Compound & Case & Theory & Remark & C–N bond distance in the adsorbate [Å] & N–Si bond distance in the adsorbate [Å] & Longest silicon-hydrogen bond length in the adsorbate [Å] \\
\hline
SiH3N(CH3)2 coadsorbed with a pre-existing acetylacetonate adlayer (2.6 acac per nm²) on a Co/Si-terminated CoSi(100) slab & 1.56 nm² cell, acac: acetylacetonate & rev-vdW-DF2 & it may split as it lands & 1.45 & 1.73 & 1.51 \\